{"compound": "cubic YAl2", "space_group": "Fd-3m, #227", "system": "+1% biaxial strain in the (001) plane", "method": "DFT-PBE", "density of states within about 0.2 eV of the Fermi level [states/eV per atom]": 0.592, "energy relative to the unstrained cell [meV/atom]": 2.332, "mean in-plane stress, positive in tension [GPa]": 1.846}